molybdenum (Mo) in Im-3m, randomly distributed substitutional I on Mo sites, concentration of 3.0 per 100 host sites
functional: PBEsol
smallest nearest-neighbour separation between iodine atoms: 3.06 Å
d_min(I–Mo): 2.61 Å
smallest nearest-neighbour separation between molybdenum atoms: 2.61 Å